Simulation summary

Crystal; Space group; System; Method; Remark; Result
hexagonal lanthana; -; defect pair of substitutional nitrogen on the oxygen site and substitutional silicon on the lanthanum site, charge -1, spin 1/2, on the O site with 4 La at a mean 2.39 Å, about C1 symmetry, nucleus: La with 7 O at 2.32 to 2.74 Å, 6.71 Å from the atom with the most spin; DD-PBE0 on HSE06 geometries; "this charge is never the stable one; the cell is far too small for this state"; local spin population from Voronoi analysis 0.005 electrons
amorphous form of In2O3; -; O atom (bonded to 4 In at 2.08 to 2.28 Å) (the higher in coupling of 2 such), defect-free quenched configuration #7; LAK on r2SCAN geometries; "such values missed their lab check; a learned potential made the glass"; ¹⁷O QCC (C_Q) -1.88 MHz
rutile SnO2; P42/mnm; P on O's site; r2SCAN with HSE06 band edges; "a further charge may be stable; this method missed its lab check"; maximum stable charge state 7 e
copper(I) oxide; Pn-3m; defect pair of substitutional chlorine on the oxygen site and substitutional chlorine on the oxygen site, charge-state-specific ground-state geometry; hybrid DFT (HSE06); not checked against measurements; "Ω_rel at q = 0 -2.1 Å³; min. slope of formation energy vs. (001) biaxial tensile strain across orientational variants of the defect, charge 0 -8 meV/%; largest (most positive or least negative) strain derivative of the formation energy among defect orientations, (001) biaxial tension, q = 0 24 meV/%; strain derivative of the defect formation energy for uniaxial stress along [110] (tensile strain positive), charge state 0, minimum over defect orientations -41 meV/%; rate of change of the formation energy with uniaxial-stress tensile strain along [110], q = 0, highest value over orientations 57 meV/%"
wurtzite zinc(II) oxide; -; defect pair of substitutional sulfur on the oxygen site and an oxygen vacancy, charge +1, spin 1/2, about Cs symmetry, nucleus: S with 4 Zn at 2.24 to 2.30 Å, part of the defect, 2.24 Å from the atom with the most spin; DD-PBE0 on HSE06 geometries; "this charge is never the stable one; the isotropic part lacks core polarization"; "³³S Fermi contact hyperfine coupling 19.0 MHz; uniaxial hyperfine constant (A∥ − a)/2 of sulfur-33 5.00 MHz"
wurtzite aluminum nitride; -; defect pair of substitutional germanium on the aluminum site and substitutional scandium on the aluminum site, charge +1, atom: N with 1 Ge at 1.85 Å, 2 Al at 1.89 to 1.91 Å and 1 Sc at 2.08 Å, 1.8 Å from the defect; DFT (r2SCAN); -; "ground-state partial charge on nitrogen from Bader analysis -2.02 e; change in N Bader charge relative to the perfect crystal 0.39 e"
Sc in place of one Zr atom 4.6 Å below the Si-terminated ZrSi2(021) surface; -; axes c < a < b; r2SCAN+rVV10 on rescaled rev-vdW-DF2 geometries; the same calculation in rev-vdW-DF2 missed its lab check on pure metals; E_f(Sc_Zr) with respect to solid Sc and Zr 0.41 eV
NiCl2/Ni2Al3(10-11) (Al-terminated); -; -; rev-vdW-DF2; -; "shortest Ni–Al bond length between adsorbate and surface 2.36 Å; shortest Cl–Al bond length between adsorbate and surface 2.31 Å; max. Ni-Cl bond length (adsorbate) 2.36 Å"
adsorbate-free Re(0001) surface; -; ordered monolayer of the thiol C18H38S (R-SH → RS* + ½ H2, R = octadecyl), packing density 5.08 molecules/nm², 1 per supercell; optB88-vdW on rev-vdW-DF2 geometries; not checked against measurements; reaction energy per molecule relative to the uncoated surface and gas-phase molecules (negative = favorable) -3.81 eV
reaction Al(CH3CH(CH2)CH3)3(g) + Ru(dmbd)(CO)3(g) → RuAl(s) + dmbd(g) + 3 CH3C(CH2)CH3(g) + 3 CO(g) + 3/2 H2(g); -; dmbd: 2,3-dimethylbutadiene; r2SCAN+rVV10//rev-vdW-DF2; this method missed its lab check, putting depositions too far uphill; "reaction energy from total electronic energies 4.02 eV; Gibbs free energy change at 200 °C for gaseous reactants and products each at 1 bar -1.15 eV; Gibbs free energy change at 300 °C for gaseous reactants and products each at 1 bar -2.10 eV; Gibbs free energy change at 400 °C for gaseous reactants and products each at 1 bar -3.04 eV"
polar orthorhombic (Pca21) HfO2 with Sn on 6.25% of the cation sites; -; (001) film at 0% biaxial strain, one quasi-random Hf30Sn2O64 cell, uniform polarization reversal through the tetragonal structure; r2SCAN+rVV10; not checked against measurements; "polarization switching barrier 84.2 meV per formula unit; energy difference between the reversed and initial states at fixed dopant positions 0.6 meV per formula unit; Ps along c (ΔP/2) 52.6 μC/cm²"
W(110) surface with a 1/2 ML (2×1) oxygen overlayer in threefold sites; -; "N atom (in C6H18HfN3; bonded to 2 C and Hf, and to W of the surface) of the adsorbed product of the step Hf(NMe2)4 → Hf(NMe2)3* + NMe2*, surface coverage 0.88 nm⁻²"; PBEsol ΔSCF on r2SCAN+rVV10 geometries; "not checked against measurements; the product may have lower forms"; work-function-corrected N 1s BE shift (adsorbate-free surface Φ added) relative to N bonded to 2 C and Hf in gas-phase TDMAHf 0.52 eV